DFT results

Compound & Symmetry & System & Functional & Remark & Result & observed \\
\hline
AlZr2C MAX phase & P6_3/mmc & - & r2SCANh & - & formation energy -0.78 eV per atom & - \\
KCd2Ge2 & I4/mmm & - & r2SCAN & - & elastic shear modulus 27 GPa; modulus of elasticity in tension 68 GPa & - \\
Mg2InPN4 & Pmn21 & neutral N vacancy & r2SCAN & - & ΔM_tot per vacancy 1 μ_B & - \\
tetragonal AlIn3P4 (101) surface & I-42m & - & r2SCAN & - & surface formation energy 1.03 J m-2 & - \\
tetragonal InS & I4/mmm & - & r2SCAN & - & ρ 5.46 g/cm³; decomposition energy (negative if stable) 44 meV atom⁻¹; cohesive energy (E_coh) 3.33 eV per atom & InS (Pnnm): density 5.18 g/cm³ \\
orthorhombic GaSr2Br & Cmcm & - & r2SCAN+rVV10 & - & ρ 4.27 g/cm³; decomposition energy (negative if stable) 76 meV atom⁻¹; cohesive energy (E_coh) 3.20 eV per atom; Fermi-level density of states 0.46 per eV per atom & - \\
kesterite ZnAg2SiSe4 & - & - & HISS & - & computed HISS band gap 2.43 eV; computed HISS minimum direct gap minus fundamental gap 0.00 eV & - \\
triclinic Ga8Mg4BO16 & P1 & nonmagnetic calculation & r2SCAN & - & volume 10.6 Å3/atom & - \\
Mg3CdTe4 & P-4m2 & (113) surface & r2SCAN+rVV10 & - & surface formation energy 0.53 J m-2 & - \\
orthorhombic Cu4La3 & Cmcm & - & r2SCAN & - & formation energy -0.14 eV per atom & - \\
CuAl2-type Ta2Ni & I4/mcm & - & r2SCAN & - & computed bandgap energy 0.00 eV & band gap 0 eV (C16, a metal, no gap) \\
rhombohedral PbTl6I8 & R-3 & neutral I vacancy defect, under iodine-rich conditions & r2SCAN+rVV10 & - & E_form 2.58 eV & - \\
trigonal GaSiO3 & P-31m & - & a fit to the RPA's screening (on r2SCAN's bands) & - & inverse screening length μ 1.40 Å⁻¹ & - \\
orthorhombic CoFeP & Pnma & - & r2SCAN & - & bulk modulus K 192 GPa & - \\
tetragonal BiPd6Ti & P4/mmm & - & r2SCAN+rVV10 & - & ρ 11.78 g/cm³; decomposition energy (negative if stable) 15 meV atom⁻¹; cohesive energy (E_coh) 4.71 eV per atom; Fermi-level density of states 0.46 per eV per atom & - \\
monoclinic FePO4·H2O & C2/c & - & r2SCAN+U & - & OH* binding free energy ΔG_OH 2.50 eV; overpotential for water oxidation to O₂ 1.27 V; Gibbs free energy change for converting adsorbed OH to adsorbed O 2.29 eV & - \\
trigonal Hf6CO (10-10) surface & P-31c & - & r2SCAN & - & surface formation energy 1.92 J m-2 & - \\
cubic Sn4Cu3CaO12 & Im-3 & ion: O, by: vacancy, directions: 3 & a search for hops corrected in HSE06 (with a learned potential, which alone relaxed some or all structures) & here with no correction for the supercell's size & O vacancy migration barrier for 3D diffusion (HSE06) 0.78 eV & - \\
monoclinic PbAg2BaS3 & P2_1/c & - & G0W0 with spin-orbit coupling & - & computed bandgap energy 2.23 eV & - \\
orthorhombic TaCrO4 & Cmmm & ion: H, by: interstitial, directions: 3 & a learned potential (on structures that it relaxed and DFT didn't) & - & 3D migration barrier of interstitial H (machine-learning potential) 1.482 eV & - \\
rhombohedral VSn7O16 & R-3 & - & r2SCANh & - & volume 10.7 Å3/atom & - \\
trigonal Pt2PbO6 & P-31m & - & HSE06 with spin-orbit coupling & - & computed bandgap energy 0.49 eV & - \\
Pd5Se8 & F-43m & - & r2SCAN & - & ρ 6.70 g/cm³; decomposition energy (negative if stable) 45 meV atom⁻¹; cohesive energy (E_coh) 3.43 eV per atom; Fermi-level density of states 0.31 per eV per atom & - \\
tetragonal ZnHgMg2Se4 & I-42m & - & HSE06 & - & N_v*K* for holes (HSE06) 1.2; HSE06 hole effective mass along the lightest direction 0.88 m0; HSE06 hole effective mass along the heaviest direction 1.04 m0; min[E_VB1(k) − E_VB2(k)] for the top two valence bands near the VBM (HSE06) 0.03 eV; assured N_v*K* for holes (HSE06) 1.2; assured hole DOS mass m_dh calculated with the HSE06 hybrid functional 1.06 m0 & - \\
tetragonal GaBP2 (110) surface & I-42d & - & r2SCAN & - & surface formation energy 1.18 J m-2 & - \\
triclinic SiAsS & P-1 & - & optB86b-vdW & - & formation energy -0.31 eV per atom & - \\
tetragonal Ti7Ca8SiO24 & I4/m & - & HSE06 & - & volume 10.9 Å3/atom & - \\
monoclinic GaCd2AgSe4 & Cm & - & r2SCAN+rVV10 & - & magnetization M 0.00 μB/atom & - \\
rhombohedral SnInO2 & R-3m & - & r2SCAN & - & elastic shear modulus 47 GPa; modulus of elasticity in tension 125 GPa & - \\
tetragonal AlZn3Rh4 & I4/mmm & - & r2SCAN & - & magnetization M 0.00 μB/atom & - \\
cubic AlY3N & Pm-3m & O interstitial defect & r2SCAN & - & binding energy E_b of one inserted O atom 4.54 eV; effective volume of one added oxygen atom 2.7 Å3; net cell magnetic moment change ΔM for one added O atom 0.00 μ_B & - \\
Na2ReBr6 & R-3 & - & r2SCAN+rVV10 & - & interlayer sliding barrier 2.66 meV/Å² & - \\